VFeRu [P-3m1] / r2SCAN / mean Bader charge on vanadium atoms 1.05 e / mean Bader charge on iron atoms 0.07 e / mean Bader charge on ruthenium atoms -1.12 e
BaRh3Pb6 [Cmcm] / r2SCAN / average Bader volume of Ba 29.9 Å3 / average Bader volume of Rh 19.3 Å3 / average Bader volume of Pb 28.3 Å3